DFT results

| crystal | symmetry | system | functional | remark | result | measured |
|---|---|---|---|---|---|---|
| Ta$_4$GeS$_7$ | R3m, no. 160 | middle pair | HSE06 | doubtful: it includes the strain energy of another functional's geometry | E(pair) − E(isolated defects) 0.237 eV | - |
| Ba5Rh2Au | Fmmm | neutral Rh vacancy (site 2 of 2), 32-atom cell | r²SCAN | - | average outward breathing displacement of the defect's nearest neighbours 0.109 Å; displacement d$_{max}$ of the most displaced host atom 0.173 Å | - |
| Hg2Zn2OF6 | Fd-3m | - | r²SCAN | - | length of lattice vector a 10.43 Å | a = 10.333 Å (pyrochlore) |
| Ti$_3$In | Pm-3m, no. 221 | neutral Ti vacancy, 32-atom cell | HSE06 | - | DOS near E$_F$ (about ±0.4 eV) 0.876 states/eV per atom | - |
| In$_2$GaN$_3$ | C222$_1$, no. 20 | neutral Ga vacancy, 24-atom cell | sX-LDA | - | computed width of the largest electronic gap close to E$_F$ 0.247 eV; computed electronic gap between occupied and empty levels 0.247 eV; total spin magnetic moment of the cell 3 μ_B; maximum spin magnetic moment on a single atom 0.736 μ_B | - |
| SrMgCu2Ga2 | P-3m1 | - | PET-MAD-S 1.6 (machine-learned potential) | - | C44 27.35 GPa; polycrystalline Poisson's ratio ν (Hill average) 0.250; isotropic aggregate V$_P$ 4.583 km/s; polycrystalline transverse sound velocity 2.645 km/s; Debye temperature from elastic constants 325.6 K | - |
| InAl2BP4 | R3m | neutral O interstitial, 32-atom cell, from the pure elements | BLYP | doubtful: it includes the strain energy of another functional's geometry | formation energy E$_f$ -3.4 eV | - |
| ordered In$_{0.25}$Ga$_{0.75}$P$_{0.5}$As$_{0.5}$ | Cm, no. 8 | (010) face, 6.0 Å film | HSE06@PBE | - | conduction band minimum below the vacuum level 4.5 eV | - |
| Co3Si | P63/mmc | Pd substituting for Si, 1 in 6 | r²SCAN | doubtful: the cells may be in different spin or electronic states, so their differences needn't come from the stated change | DOS near E$_F$ (about ±0.4 eV) 0.890 states/eV per atom; total spin magnetic moment of the cell 26.8 μ_B | - |
| CsSrBiBr$_6$ | P312, no. 149 | (11-20) face, 3.8 Å film | HSE06 | doubtful: it includes the strain energy of another functional's geometry | γ$_{surf}$ 0.2 J/m² | - |
| ordered Cd$_{0.5}$Hg$_{0.5}$Te | - | Cu at the Hg position in a sheet, 1 in 8 | HSE06 | doubtful | work function 5.2 eV | - |
| Mn$_2$IrAl | F-43m, no. 216 | - | r²SCAN | - | atomic volume 14 A^3/atom | - |
| ordered Ge$_{0.75}$Si$_{0.25}$ | I-42d, no. 122 | (110) face, 15.9 Å film, hydrogen-capped | LDA | - | computed minimum vertical band gap 0.889 eV | - |
| ordered Hf$_{0.5}$Ti$_{0.5}$SiO$_4$ | Immm, no. 71 | (001) face, 9.6 Å film | HSE06 | - | computed minimum vertical band gap 2.476 eV | - |
| BaHfWN$_4$ | P2$_1$/m, no. 11 | - | HSE12 | - | computed band gap 3.3 eV | - |
| Pb$_2$PdCl$_6$ | P2$_1$/c, no. 14 | (001) face, 12.1 Å film | PBEsol | - | E$_{vac}$ − E$_{VBM}$ 6.4 eV | - |
| CdCoC$_2$O$_6$ | R-3, no. 148 | neutral C antisite on the Cd site, 40-atom cell, from the pure elements | r2SCAN+rVV10 | - | formation energy E$_f$ 7.6 eV | - |
| ordered GaP$_{0.8}$As$_{0.2}$ | I-4m2, no. 119 | - | HSE06 | - | length of lattice vector a 3.892 Å; lattice parameter c 27.51 Å; theoretical density 4.364 g/cm3; mean NN distance 2.377 Å; separation of the closest pair of atoms 2.371 Å | - |
| TaWN2 | Cmc21 | (110) surface, 4.1 Å film | PBEsol | - | γ$_{surf}$ 2.8 J/m² | - |
| TaCrAlC | P63mc | (10-10) surface, 10.3 Å film | AM05 | doubtful: it includes the strain energy of another functional's geometry | γ$_{surf}$ 3.3 J/m² | - |
| Sc$_4$RuZn | P4/mmm, no. 123 | neutral Ru antisite on the Sc site (4-fold site), 24-atom cell | r²SCAN | - | average outward breathing displacement of the defect's nearest neighbours -0.409 Å; displacement d$_{max}$ of the most displaced host atom 0.410 Å | - |
| Sr2Pt2Al3 | C2/m | - | PBEsol | without LO-TO splitting | highest-frequency Γ mode without LO–TO splitting 327 cm⁻¹ | - |
| Fr4OCl2 | I4/mmm | N substituting for O, 1 in 5 | PBEsol | doubtful: the moment doesn't fit the electron count, so bands are partly filled on this k-mesh | total spin magnetic moment of the cell 1.25 μ_B; maximum spin magnetic moment on a single atom 0.992 μ_B | - |
| Ag$_4$CuZn$_5$ | P4/mmm, no. 123 | (110) face, 4.2 Å film | HISS | - | work function 4.4 eV | - |
| tetragonal BaWO$_4$ | - | neutral interstitial F, 24-atom cell, from the pure elements | r²SCAN | - | formation energy E$_f$ -0.6 eV | - |
| ordered Rb$_{0.5}$K$_{0.5}$AgTe | P-3m1, no. 164 | (11-20) face, 9.5 Å film | SG4 | - | E$_{vac}$ − E$_{VBM}$ 4.3 eV | - |
| hexagonal ZnIn$_2$S$_4$ | P-3m1, no. 164 | Cl at the S position (site 1 of 4), 1 in 24 | optPBE-vdW | - | computed electronic gap between occupied and empty levels 0.000 eV | - |
| Ti$_6$CoCu | I4/mmm, no. 139 | (100) face, 10.5 Å film | PBEsol | - | DOS near E$_F$ (about ±0.2 eV) 1.200 states/eV per atom | - |
| MoMn2Ga | P4/mmm | - | PBEsol | - | length of lattice vector a 2.973 Å; lattice parameter c 5.640 Å | - |
| CoSbTe | P2$_1$/c, no. 14 | - | OFR2 | doubtful: it includes the strain energy of another functional's geometry | formation energy -0.3 eV/atom | - |
| Ti2V2CN3 | R-3m | P substituting for N (next to 6 V), 1 in 12 | r²SCAN | - | DOS near E$_F$ (about ±0.4 eV) 0.379 states/eV per atom; DOS spin polarization near E$_F$ 7.40 %; total spin magnetic moment of the cell 3.18 μ_B; maximum spin magnetic moment on a single atom 1.480 μ_B | - |
| Cs2Ca2H2Cl3F | Fmmm | - | HSE06 | - | polycrystalline shear modulus in the Voigt-Reuss-Hill approximation 17.16 GPa; E$_{VRH}$ 42.67 GPa; polycrystalline Poisson's ratio ν (Hill average) 0.243; isotropic aggregate V$_P$ 4.073 km/s; polycrystalline transverse sound velocity 2.373 km/s; Debye temperature from elastic constants 265.3 K | - |